Simulation summary

At the PET-OMat-S (machine-learned potential) level, GaBSb₂ (space group R3m) shows a compression modulus of 62 GPa. At the r²SCAN level, PbCoRh₂ (space group I4/mmm) (shear strain of +1.5% between the [001] and [100] directions) (remark: doubtful: it relaxed to a cell whose proportions differ from the given one's by over 8%) shows a D(E) averaged from about 0.2 eV below to about 0.2 eV above EF of 0.363 states/eV per atom, a mean Fermi speed of 5.970 10⁵ m/s, a spin polarisation near the Fermi level of -10.03 %, a maximum spin magnetic moment on a single atom of 2.114 Bohr magnetons, an E_strained − E_unstrained of 0.855 meV per atom and a shear stress of 1.188 GPa. At the HSE06+D3(BJ) level, γ-SeO2 (space group Pmc21) shows a computed band gap Eg of 5.1 eV. According to DD-r2SCANH+SOC, Pb₄Cd₂I₁₁Br (space group Pm) (in the Sr₂Pb₄I₁₁Br lattice) has a computed band gap Eg of 2.7 eV. At the PET-OMat-S (machine-learned potential) level, Pt₃CoFe₂ (space group P2/m) shows a compression modulus of 186 GPa. According to HSE06, GaPt₂CaSi (space group P4/nmm) has a computed band gap Eg of 0.0 eV. According to PBEsol, Ga₄NAs₂Bi (space group R3m) has a D(E) averaged from about 0.2 eV below to about 0.2 eV above EF of 0.170 states/eV per atom. At the HSE06 level, PdUSb₂ (space group P4/nmm) (remark: not the ground state; doubtful) shows a mean atomic volume of 23 Å³/atom.